{"formula": "amorphous InGaZnO_x (In/Ga/Zn molar ratio 1/4/1)", "case": "12 In atoms, undefected host, quenched structure no. 3", "xc": "LAK on r2SCAN geometries", "remark": "such values missed their lab check, which had only other elements; a learned potential made the glass", "mean absolute ¹¹⁵In quadrupolar coupling constant C_Q over all sites [MHz]": 205, "mean absolute ¹¹⁵In quadrupolar coupling constant C_Q over the 8 sites coordinated by 5 O atoms [MHz]": 243, "mean absolute ¹¹⁵In quadrupolar coupling constant C_Q over the 4 sites coordinated by 6 O atoms [MHz]": 130}
{"formula": "amorphous InGaZnO_x (In/Ga/Zn molar ratio 1/2/1)", "case": "18 In atoms, undefected host, quenched structure no. 7", "xc": "r2SCAN with semicore states", "remark": "such values missed their lab check, which had only other elements; a learned potential made the glass", "mean absolute ¹¹⁵In quadrupolar coupling constant C_Q over all sites [MHz]": 213, "mean absolute ¹¹⁵In quadrupolar coupling constant C_Q over the 6 sites coordinated by 5 O atoms [MHz]": 224, "mean absolute ¹¹⁵In quadrupolar coupling constant C_Q over the 11 sites coordinated by 6 O atoms [MHz]": 211}
{"formula": "amorphous InGaZnO_x (In/Ga/Zn molar ratio 5/1/3)", "case": "40 In atoms, undefected host, quenched structure no. 5", "xc": "r2SCAN with semicore states", "remark": "such values missed their lab check, which had only other elements; a learned potential made the glass", "mean absolute ¹¹⁵In quadrupolar coupling constant C_Q over all sites [MHz]": 223, "mean absolute ¹¹⁵In quadrupolar coupling constant C_Q over the 19 sites coordinated by 5 O atoms [MHz]": 262, "mean absolute ¹¹⁵In quadrupolar coupling constant C_Q over the 19 sites coordinated by 6 O atoms [MHz]": 189}
{"formula": "amorphous InGaZnO_x (In/Ga/Zn molar ratio 1/3/2)", "case": "pristine", "xc": "LAK on r2SCAN geometries", "remark": "such values missed their lab check, which had only other elements; a learned potential made the glass", "¹¹⁵In NMR quadrupolar coupling C_Q (mean absolute value, averaged over 8 melt-quench models) [MHz]": 206, "smallest site-averaged ¹¹⁵In C_Q magnitude among 8 quenched models [MHz]": 175, "upper end of the range of mean ¹¹⁵In C_Q magnitudes across 8 quenched samples [MHz]": 248, "1σ variation of the mean ¹¹⁵In C_Q magnitude across 8 quenched samples [MHz]": 21}
{"formula": "amorphous InGaZnO_x (In/Ga/Zn molar ratio 4/1/1)", "case": "48 In atoms, undefected host, quenched structure no. 6", "xc": "LAK on r2SCAN geometries", "remark": "such values missed their lab check, which had only other elements; a learned potential made the glass", "mean absolute ¹¹⁵In quadrupolar coupling constant C_Q over all sites [MHz]": 211, "mean absolute ¹¹⁵In quadrupolar coupling constant C_Q over the 18 sites coordinated by 5 O atoms [MHz]": 251, "mean absolute ¹¹⁵In quadrupolar coupling constant C_Q over the 27 sites coordinated by 6 O atoms [MHz]": 182}
{"formula": "amorphous InGaZnO_x (In/Ga/Zn molar ratio 1/3/6)", "case": "7 In atoms, undefected host, quenched structure no. 5", "xc": "LAK on r2SCAN geometries", "remark": "such values missed their lab check, which had only other elements; a learned potential made the glass", "mean absolute ¹¹⁵In quadrupolar coupling constant C_Q over all sites [MHz]": 204, "mean absolute ¹¹⁵In quadrupolar coupling constant C_Q over the 3 sites coordinated by 5 O atoms [MHz]": 205, "mean absolute ¹¹⁵In quadrupolar coupling constant C_Q over the 4 sites coordinated by 6 O atoms [MHz]": 203}
{"formula": "amorphous In-Zn oxide (In:Zn = 1:1)", "case": "36 In atoms, defect-free, quenched sample 6", "xc": "r2SCAN with semicore states", "remark": "such values missed their lab check, which had only other elements; a learned potential made the glass", "mean absolute ¹¹⁵In quadrupolar coupling constant C_Q over all sites [MHz]": 224, "mean absolute ¹¹⁵In quadrupolar coupling constant C_Q over the 15 sites coordinated by 5 O atoms [MHz]": 261, "mean absolute ¹¹⁵In quadrupolar coupling constant C_Q over the 19 sites coordinated by 6 O atoms [MHz]": 179}